| crystal | case | theory | remark | log10(θ) at adsorption-desorption equilibrium for the intact molecule, 250 °C, reactions ignored |
|---|---|---|---|---|
| a-SiO2 with an OH site density of 4.1 sites/nm² | Mo(CO)6 adsorbed on a full inhibitor layer of 2,2,6,6-tetramethyl-3,5-heptanedione (enol) (bound by Hthd + OH* → C11H19O2* + H2O; 1.4 per nm²), supercell area 1.45 nm², p_gas = 10 Pa | transition-state theory on rev-vdW-DF2//r2SCAN+rVV10 | not checked against measurements; one patch of a glass that a learned potential made; the reference layer relaxed to a lower form; the slab has a lower form; with estimated vibrations | -9.1 |